Calculated properties

With PBE+D3(BJ), we obtain for monoclinic Te<sub>2</sub>As<sub>2</sub>S (C2/m) (+2.4% biaxial strain in the (100) plane) a longest Te–neighbour distance in the first coordination sphere of 3.069 Å and a lattice strain perpendicular to the (100) planes of -1.413 %.
With PBE+D3(BJ), we obtain for orthorhombic LaTe<sub>3</sub> (Cmcm) (-1% uniaxial strain along [010]) a longest Te–neighbour distance in the first coordination sphere of 3.380 Å and a mean lateral strain ε<sub>lat</sub> of 0.112 %.
Calculations on Sn4Ge4Se7Te (Pm) (+1% uniaxial strain along [100]) with rVV10 yield a longest Te–neighbour distance in the first coordination sphere of 3.484 Å and a mean lateral strain ε<sub>lat</sub> of -0.331 %.
Calculations on monoclinic WMo<sub>2</sub>VTe<sub>8</sub> (Pm) (+2.4% biaxial strain in the (001) plane) with PBE+D3(BJ) yield a longest Te–neighbour distance in the first coordination sphere of 2.853 Å and a lattice strain perpendicular to the (001) planes of -1.682 %.
With PBE, we obtain for orthorhombic LiAuTe (Fddd) (+3% uniaxial strain along [010]) a longest Te–neighbour distance in the first coordination sphere of 2.947 Å and a mean lateral strain ε<sub>lat</sub> of -1.257 %.
Calculations on monoclinic Zr<sub>2</sub>TiSnTe<sub>8</sub> (P2/m) (+3% uniaxial strain along [100]) with PBE+D3(BJ) yield a longest Te–neighbour distance in the first coordination sphere of 3.050 Å and a mean lateral strain ε<sub>lat</sub> of -0.497 %.
With PBE, we obtain for orthorhombic GeSc<sub>2</sub>Se<sub>2</sub>Te<sub>2</sub> (Pmm2) (-0.75% biaxial strain in the (010) plane) a longest Te–neighbour distance in the first coordination sphere of 2.976 Å and a lattice strain perpendicular to the (010) planes of 0.193 %.
Calculations on monoclinic MgCdZn<sub>2</sub>Te<sub>4</sub> (Cm) (+0.75% biaxial strain in the (001) plane) with PBE yield a longest Te–neighbour distance in the first coordination sphere of 2.865 Å and a lattice strain perpendicular to the (001) planes of -0.729 %.
With PBEsol, we obtain for orthorhombic MnTe (Cmcm) a longest Te–neighbour distance in the first coordination sphere of 2.825 Å.
With rev-vdW-DF2, we obtain for monoclinic Pt<sub>4</sub>S<sub>3</sub>Se<sub>4</sub>Te (Pm) (-1% biaxial strain in the (001) plane) a longest Te–neighbour distance in the first coordination sphere of 3.274 Å and a lattice strain perpendicular to the (001) planes of 0.941 %.
With PBEsol, we obtain for Mn2SeTe (C222) (+1% uniaxial strain along [001]) a longest Te–neighbour distance in the first coordination sphere of 2.649 Å and a mean lateral strain ε<sub>lat</sub> of -0.427 %.
With PBE+D3(BJ), we obtain for monoclinic ordered W<sub>0.75</sub>Mo<sub>0.25</sub>Te<sub>2</sub> (Pm) (-2% uniaxial strain along [100]) a longest Te–neighbour distance in the first coordination sphere of 2.803 Å and a mean lateral strain ε<sub>lat</sub> of 0.867 %.